When a substrate-free Hf0.5Zr0.5O2 film with a thickness of 8 cation layers, cut parallel to the (101) plane of the polar Pca21 crystal (Ps along c, interleaved Hf and Zr atomic layers, double-sided H2O adsorption, 3 per side per 37 Å² cell) is calculated with r²SCAN+rVV10 (remark: not checked against measurements; it may have no barrier to the lower form; only metastable), the average cation Bader charge in cation layer 1 (counted from the positive polar surface) is 2.68 e, the average cation Bader charge in cation layer 2 (counted from the positive polar surface) is 2.66 e, the average cation Bader charge in cation layer 3 (counted from the positive polar surface) is 2.67 e, the average cation Bader charge in cation layer 4 (counted from the positive polar surface) is 2.67 e, the average cation Bader charge in cation layer 5 (counted from the positive polar surface) is 2.68 e and the average cation Bader charge in cation layer 6 (counted from the positive polar surface) is 2.67 e.
We ran r²SCAN+rVV10 on a free-standing (201) film of 8 cation layers cut from antipolar orthorhombic (Pbca) ZrO2 (indexed on a 10.1 × 5.3 × 5.1 Å cell, bare) (remark: not checked against measurements) and found that its cation Bader charge averaged over cation layer 1 on both sides (layer 1 = outermost) is 2.60 e, its cation Bader charge averaged over cation layer 2 on both sides (layer 1 = outermost) is 2.66 e, its cation Bader charge averaged over cation layer 3 on both sides (layer 1 = outermost) is 2.67 e and its cation Bader charge averaged over cation layer 4 on both sides (layer 1 = outermost) is 2.68 e.
We ran r²SCAN+rVV10 on a free-standing (001) film of 6 cation layers cut from polar orthorhombic (Pca21) HfO2 (polar axis c, with 2 × (O replaced by 2 F) on each face per 26 Å² cell, faces named by its polarization as cut) (remark: not checked against measurements; the film left that phase as it relaxed, and what it became depends on the search) and found that its average cation Bader charge in cation layer 1 (counted from the positive polar surface) is 2.75 e, its average cation Bader charge in cation layer 2 (counted from the positive polar surface) is 2.65 e, its average cation Bader charge in cation layer 3 (counted from the positive polar surface) is 2.65 e, its average cation Bader charge in cation layer 4 (counted from the positive polar surface) is 2.65 e, its average cation Bader charge in cation layer 5 (counted from the positive polar surface) is 2.65 e and its average cation Bader charge in cation layer 6 (counted from the positive polar surface) is 2.75 e.